When V₃Ga (vanadium-gallium) in P4/mmm is calculated with r2SCAN, the worst-axis resistivity scaling figure of merit ρ_0 × λ is 26.2 ×10⁻¹⁶ Ω m².
We ran r2SCAN+rVV10 on Cs₂Tb₂HfTe₆ in C2/m and found that its conduction-band effective mass along b is 0.31 m_0, its conduction-band effective mass 4° off the bc-plane normal is 0.73 m_0 and its electron effective mass in a direction tilted 4 degrees from the c axis is 1.6 m_0.
When Y₂MnPdC in P4/mmm is calculated with r2SCAN, the σ_abs/V for a small spherical nanoparticle in water at λ = 400–700 nm is 21 μm²/μm³ and the σ_abs/V for a small spherical nanoparticle in water at λ = 700–1350 nm is 6.8 μm²/μm³.
We ran r2SCAN on rock-salt lutetium monosulfide in Fm3̄m and found that its mean imaginary part of the interband dielectric function from 800 to 2500 nm is 2.3.
When (NH₄)₂NbOF₅ in C2/c is calculated with r2SCAN + spin-orbit coupling, the r2SCAN-calculated gap including spin-orbit effects is 5.08 eV.
When Cs₂Li₄SbAs in Pmm2 is calculated with r2SCAN+rVV10, the conduction-band density-of-states effective mass is 0.29 m_0, the CB effective density of states at 300 K is 3.8e+18 cm⁻³, the energy difference between the first and second conduction bands is 0.44 eV, the m_h is 0.51 m_0, the hole DOS effective mass is 1.2 m_0 and the 300 K effective density of valence-band states N_V is 3.3e+19 cm⁻³.
We ran r2SCAN on Ti₂Ta₄Ga₃C₃ in C2/c and found that its Ti 3d orbital occupancy per atom is 2.8, its Ti 3d-band center vs. E_F (occupied states) is -2.69 eV, its Ta 5d orbital occupancy per atom is 3.9, its Ta 5d-band center vs. E_F (occupied states) is -3.54 eV, its Ga 4s orbital occupancy per atom is 1.2 and its Ga 4s-band center vs. E_F (occupied states) is -6.60 eV.
We ran r2SCAN+rVV10 on BSeF in R3m and found that its elastic shear modulus is 26.8 GPa, its E-modulus is 64.5 GPa, its Poisson coefficient is 0.20, its mass per unit volume is 3.80 g/cm3, its bulk modulus (K) is 23.8 GPa and its elastic anisotropy (universal index) is 11.
When LaMn6As4 in P-6m2 is calculated with r2SCAN, the worst-axis resistivity scaling figure of merit ρ_0 × λ is 56.4 ×10⁻¹⁶ Ω m² and the current spin polarisation P is 12 %.
We ran r2SCAN+rVV10 on Sr₂MgP₂ in Ibam and found that its dE_g/dP is -40.0 meV/GPa, its calculated band-gap deformation potential dE_g/d ln V is 2.00 eV, its calculated hydrostatic deformation potential of the lowest direct gap (dE/d ln V) is 2.00 eV and its bulk modulus (K) is 50.1 GPa.
We ran r2SCAN+rVV10 on BiNiTe in P3m1 and found that its formation enthalpy is -0.17 eV per atom.
We ran r2SCAN on MgGa₄Al₃ in Pmma and found that its real part of the dielectric function at 633 nm is -58 and its ε″(633 nm) is 22.